PBE predicts that Si substituting for C (site 3 of 3) in Ta2Nb4C3N3 in P3m1 (16.7% Si) has an a of 3.031 angstrom, a cell length c of 17.25 angstrom, an average of the 6 shortest interatomic distances from the doping site of 2.786 angstrom and a lattice volume change on a per-atom basis of 4.166 %.
RPBE predicts that a neutral Ba vacancy defect in monoclinic Ba₂PbTiO₆ in Cm, no. 8 (30-atom supercell) (remark: doubtful) has a total magnetic moment per cell of 2 μB.
PBE gives spinel LiTi2O4 in Fd-3m a density of electronic states g(E) within roughly 0.4 eV on either side of the Fermi level of 0.339 states/eV per atom.
LDA gives a sheet of B2CTe a density of electronic states g(E) within roughly 0.4 eV on either side of the Fermi level of 0.248 states/eV per atom.
CHGNet 0.3.0 (machine-learned potential) predicts that HfZrO4 in Cmmm has a V/N of 13.0 Å3/atom.
LDA predicts that trigonal Ge₃Si in P3m1, no. 156 has a computed bandgap of 0.00 eV.
PBEsol gives C at the N position (next to 3 Sn) in hexagonal Sn₃Ge₃N₈ in P6̄, no. 174 (1-in-16 replacement) an a of 8.496 angstrom, a cell length c of 3.231 angstrom, an average of the 3 shortest interatomic distances from the doping site of 2.085 angstrom and a lattice volume change on a per-atom basis of 1.218 %.
WC predicts that a neutral In-on-Sb antisite (site 2 of 5) in monoclinic In₃Al₃AsSb₅ in Pm, no. 6 (relative to the pure elements, supercell of 24 atoms) (remark: doubtful: it includes the strain energy of another functional's geometry) has a ΔEf of 1.20 eV.
PET-OMat-S+D3(BJ) (machine-learned potential) gives monoclinic Cd₄S₂SeTe in Cm, no. 8 a min. optical phonon freq. at Γ (imag. as negative) of 25.03 cm-1.
PBEsol gives a neutral C interstitial in Au in Fm-3m (27-atom cell) a maximum change in position of a host atom of 0.098 angstrom.
PBE predicts that a neutral N vacancy defect (next to 2 Hf and 4 Ti) in orthorhombic HfTiN in Cmmm, no. 65 (relative to the pure elements, supercell of 24 atoms) has a ΔEf of 3.97 eV.
PBEsol gives monoclinic HfZrS₂Se₂ in C2, no. 5 an avg. distance from Se to its 2 NNs of 2.517 angstrom.
PBEsol predicts that the (001) facet of orthorhombic iron monoboride in Pnma, no. 62 (film thickness 4.0 Å) has a surface energy of 3.19 J/m^2.
rSCAN gives the (001) surface of orthorhombic BaI2 in Pnma (5.4 Å film) an electron affinity χ of 2.48 eV.
PBE gives a two-dimensional structure of Ge₄TeSe₃ an electron affinity χ of 3.41 eV.
PET-MAD-S 1.6+D3(BJ) (machine-learned potential) gives CuAu-ordered InGaSb₂ a highest Γ-point phonon frequency of the simulation cell of 207.0 cm-1 and an E_mix (ref. InSb and GaSb, both F4̄3m) of 20.43 meV per atom.
PBEsol predicts that triclinic RhSb₂Se₈ in P1̄, no. 2 has a V/N of 23.3 Å3/atom.
r²SCAN predicts that a neutral Si self-interstitial in monoclinic Co₂Ni₃Si₁₀ in C2/m, no. 12 (45-atom supercell) has a density of electronic states g(E) within roughly 0.4 eV on either side of the Fermi level of 0.198 states/eV per atom.
PW91 predicts that orthorhombic SnSi₃ in Fmm2, no. 42 (remark: doubtful: the gap is so narrow that the bands may be crossed or inverted) has a computed direct gap Eg,dir of 0.310 eV.
LDA predicts that alpha-iron has a density of electronic states g(E) within roughly 0.4 eV on either side of the Fermi level of 0.918 states/eV per atom.
PET-OMat-S (machine-learned potential) gives the (10-10) surface of Mn3Ir in P63/mmc (13.3 Å film) a surface energy of 2.73 J/m^2.
PBEsol gives orthorhombic Nb₂CrMnP₂ in Pmn2₁, no. 31 a V/N of 13.0 Å3/atom.
WC gives the (110) surface of Fe2PtPd in Pmmm (6.5 Å film) a magnetization M of 1.72 μB per atom.
PBEsol gives the (100) facet of monoclinic HfTiGeSi₃ in C2, no. 5 (film thickness 6.4 Å) a work function Φ of 4.17 eV.